DFT results

CuAuZnGeS4 in I-4 by HSE → directionally averaged hole effective mass (harmonic mean) 0.421 m₀
ScBi2InO6 in R3, No. 146 by HLE17 → directionally averaged hole effective mass (harmonic mean) 3.318 m₀
CuInSiTe4 in I-4, No. 82 by GGA-PBEsol → directionally averaged hole effective mass (harmonic mean) 0.212 m₀, Voigt–Reuss–Hill shear modulus 16.63 GPa, E_Hill 42.41 GPa, C11 49.96 GPa, C12 16.65 GPa
ZnIn2S2Se2 in P1, No. 1 by optB88-vdW+U → directionally averaged hole effective mass (harmonic mean) 0.342 m₀
CdBeZn2S4 in R3m, No. 160 by r²SCAN → directionally averaged hole effective mass (harmonic mean) 0.576 m₀
SrBiAgSe3 in Cmcm by r²SCAN (remark: doubtful) → directionally averaged hole effective mass (harmonic mean) 0.401 m₀
LaAuOS in Cmme, No. 67 by r²SCAN → directionally averaged hole effective mass (harmonic mean) 0.337 m₀, Voigt–Reuss–Hill shear modulus 34.17 GPa, E_Hill 90.23 GPa, Hill-averaged Poisson ratio 0.320, longitudinal sound velocity vl (polycrystalline) 3.975 km/s
Rb2Na2SeTe in P4mm by GGA-PBEsol (remark: doubtful) → directionally averaged hole effective mass (harmonic mean) 1.025 m₀
CaLu2O4 in Cmcm by r²SCAN (remark: doubtful) → directionally averaged hole effective mass (harmonic mean) 1.391 m₀
ordered Ga0.2Al0.8N in Imm2, No. 44 by GGA-PBEsol (remark: doubtful) → directionally averaged hole effective mass (harmonic mean) 0.895 m₀
NaTlAg2Te2 in P-3m1 by GGA-PBEsol (remark: doubtful: the gap is so narrow that the bands may be inverted) → directionally averaged hole effective mass (harmonic mean) 0.673 m₀
MgHgCd2Te4 in Cm, No. 8 by LDA → directionally averaged hole effective mass (harmonic mean) 0.183 m₀
CaS3 in P-421m by r²SCAN → directionally averaged hole effective mass (harmonic mean) 1.373 m₀, maximum phonon frequency at Γ (simulation cell) 467.4 cm-1
Pb3Hg2ZnS6 in P3m1 by MS0 → directionally averaged hole effective mass (harmonic mean) 0.301 m₀
MgTiRhGa in F-43m by LDA (VWN) → directionally averaged hole effective mass (harmonic mean) 0.914 m₀
CsRbHOI in Cm, No. 8 by LDA (remark: doubtful) → directionally averaged hole effective mass (harmonic mean) 2.981 m₀